First-principles data

Q: What does PET-OMAD-S+D3(BJ) (machine-learned potential) give for PbCdI₄ (P3m1) (biaxial ε∥ = +1.2%, (0001) plane)?
A: The energy relative to the unstrained structure is 1.097 meV/atom and the avg. in-plane stress (+ = tension) is 0.410 GPa.

Q: What does PBE give for monoclinic AlScGaInO<sub>6</sub> (Cm) (+0.75% biaxial strain in the (001) plane) (remark: doubtful)?
A: The directionally averaged hole effective mass (harmonic mean) is 2.323 mₑ.

Q: What does PBEsol give for monoclinic Ge<sub>2</sub>SiN<sub>4</sub> (Cc) (-0.5% biaxial strain in the (001) plane)?
A: The energy relative to the unstrained structure is 0.929 meV/atom and the avg. in-plane stress (+ = tension) is -2.259 GPa.

Task: estimate the PET-OMat-S (machine-learned potential) result for Mg2Cd3S4Se (Imm2).
Answer: Voigt–Reuss–Hill shear modulus 36.87 GPa and Hill-averaged Young's modulus 93.91 GPa